* 3C-silicon carbide (#216), interstitial F, q = -1, n_def = 1 × 10²⁰ cm⁻³, no scattering by free carriers: r2SCAN + T-matrix and Boltzmann transport (remark: this method missed its lab check on dopants that give free carriers; the defect's scattering is probably a little low) average phonon-defect relaxation rate 1/τ at 2 THz, force-constant change only 0.10 ns⁻¹, average phonon-defect relaxation rate 1/τ at 3 THz, force-constant change only 0.56 ns⁻¹, average phonon-defect relaxation rate 1/τ at 4 THz, force-constant change only 1.9 ns⁻¹, average phonon-defect relaxation rate 1/τ at 6 THz, force-constant change only 9.5 ns⁻¹, average phonon-defect relaxation rate 1/τ at 8 THz, force-constant change only 32 ns⁻¹, average phonon-defect relaxation rate 1/τ at 12 THz, force-constant change only 33 ns⁻¹